Compound	System	Method	Remark	Relative change in ideal tensile strength versus bulk loaded along the same direction in the primitive cell [%]
the Σ7 (321)[-111] symmetric tilt grain boundary in fcc Cu	pulled along its normal at 0 K with the lateral lattice held, 50-site bicrystal 4.4 Å across at its narrowest with boundaries 12 Å apart	RPBE	not checked against measurements	-28.0